Q: What does r²SCAN+D3(BJ) give for Mg5Zr4 (space group I4/mmm) (-2% biaxial strain in the (110) plane)?
A: The electronic density of states near the Fermi level (within about 0.2 eV) is 0.627 states/eV per atom, the strain energy per atom is 5.638 meV per atom and the mean in-plane stress (negative in compression) is -2.035 GPa.

Q: What does DFT (LDA) give for hexagonal WTiAs (space group P6̄2m)?
A: The electronic density of states near the Fermi level (within about 0.2 eV) is 0.415 states/eV per atom.

Task: estimate the hybrid DFT (HSE06) result for trigonal PtSnNbS₆ (space group P3m1) (at a pressure of 1 GPa).
Answer: electronic density of states near the Fermi level (within about 0.2 eV) 0.183 states/eV per atom

Q: What does hybrid DFT (HSE06) give for trigonal Hf₃Sc₂N₄ (space group P3̄m1)?
A: The electronic density of states near the Fermi level (within about 0.2 eV) is 0.219 states/eV per atom.

Task: estimate the GAM result for Fe3NiSi4 (space group R3) (at 2.5 GPa).
Answer: electronic density of states near the Fermi level (within about 0.2 eV) 0.542 states/eV per atom, spin polarization near the Fermi level -65.26 % and maximum local spin moment 0.820 μB

Q: What does DFT (LDA) give for tetragonal Al₄Ni₅Mn (space group P4/mmm)?
A: The electronic density of states near the Fermi level (within about 0.2 eV) is 0.540 states/eV per atom, the spin polarization near the Fermi level is -11.50 % and the maximum local spin moment is 3.198 μB.

Q: What does AM05 give for orthorhombic Al₂SnCo (space group Cmcm)?
A: The electronic density of states near the Fermi level (within about 0.2 eV) is 0.437 states/eV per atom.

Q: What does DFT-PBEsol give for hexagonal Ag₂Nb (space group P6/mmm) (constrained to the NbCu₂ lattice)?
A: The electronic density of states near the Fermi level (within about 0.2 eV) is 0.253 states/eV per atom, the Fermi-surface average of vF is 7.184 10⁵ m/s, the Hill shear modulus is 154.7 GPa, the modulus of elasticity (Hill average) is 415.1 GPa, the c11 is 737.5 GPa and the c12 is 373.9 GPa.